Computed values

At the r2SCAN meta-GGA level, the (010) surface of alpha-V2O5 in Pmmn (11.6 Å film) shows a mean distance to the closest neighbouring atom of 1.698 Å, a distance between the top and bottom atomic planes of the slab of 10.16 Å and a minimum distance between any two atoms of 1.590 Å.